Computed values

compound	system	functional	remark	E_vac − E_VBM [eV]
S3SeW2	two-dimensional crystal, ε_biax = +2% in plane	DFT-PBE	doubtful	5.68